DFT results

MgZn$_3$O$_4$ (Pm, No. 6), Ni substituting for Zn (site 2 of 6), on 1 of 12 sublattice sites by PBE0 → net spin magnetic moment per cell 2 Bohr magnetons, maximum local spin moment 1.733 Bohr magnetons
Nb$_2$Mo$_3$(100) (C2/m, No. 12), 13.1 Å slab by PBEsol (remark: doubtful: it includes the strain energy of another functional's geometry) → surface energy per unit area 3.31 J/m²
titanium dioxide (TiO$_2$) (P3$_1$21, No. 152), P substituting for O, on 1 of 18 sublattice sites by PBEsol → net spin magnetic moment per cell 0.999 Bohr magnetons, maximum local spin moment 0.333 Bohr magnetons
AgCuI$_2$ (P2$_1$/m, No. 11), nanosheet, 2 layers thick by PBE+D3(BJ) → E$_{vac}$ − E$_{CBM}$ 3.49 eV
Mg$_2$Zn$_3$O$_5$ (R3m, No. 160), neutral interstitial Mg, 30-atom simulation cell by PBE+rVV10L → calculated largest E$_g$ near the Fermi energy 0.478 eV, calculated energy of the lowest unoccupied state relative to the highest occupied state 0.478 eV [expt.: Zn0.6Mg0.4O (alloy, wurtzite, P63mc): optical gap 4.35 eV (film, 298 K, direct-gap plot, excitonic edge, barrier layer, optical transmittance)]
antimony sulfide (Sb$_2$S$_3$) (C2/m, No. 12), nanosheet, 2 layers thick by HSE06@PBE → E$_{vac}$ − E$_{CBM}$ 4.58 eV
SnSi$_2$Ge (P3m1, No. 156) by GFN1-xTB (tight binding) → atomic volume 25.1 Å3/atom
In7Bi (P-6m2) by PBEsol → density of states N(E) averaged over approximately E$_F$ ± 0.4 eV 0.524 states/eV per atom
VSiC2 (P3m1), (11-20) surface, 6.3 Å film by PET-OMat-S (machine-learned potential) → surface energy per unit area 2.16 J/m²
HZO (HfZrO$_4$) (P2$_1$, No. 4), (001) slab, 15.8 Å slab by HSE06@PBE → VBM depth below vacuum 5.77 eV
RuCuAl$_2$ (P4/mmm, No. 123) by LDA → atomic volume 12.8 Å3/atom
NaAlGe (P4/nmm, No. 129), neutral Ge on the Al site, 24-atom simulation cell by PBE → density of states N(E) averaged over approximately E$_F$ ± 0.4 eV 0.186 states/eV per atom